First-principles data

According to DFT-r2SCAN, InSn (P2_13) has a net magnetic moment of 0.0 μB per atom. At the DFT-r2SCAN level, Ag3Li2 (R-3m) shows a net magnetic moment of 0.0 μB per atom. At the r²SCAN+rVV10 level, CsO3Se (Cc) shows a net magnetic moment of 0.0 μB per atom. According to DFT-r2SCAN, Br4Cs2H2Sn (C2/m) has a net magnetic moment of 0.0 μB per atom. According to DFT-r2SCAN, F5HfRb (Cmcm) has a net magnetic moment of 0.0 μB per atom. At the r²SCAN+rVV10 level, Au3RbS2 (P-3m1) shows a net magnetic moment of 0.0 μB per atom. According to DFT-HSE06, perovskite SrTaO2N (I4/mcm) has a net magnetic moment of 0.0 μB per atom. According to r²SCAN+rVV10, Be2Cl6Mg (P-1) has a net magnetic moment of 0.0 μB per atom.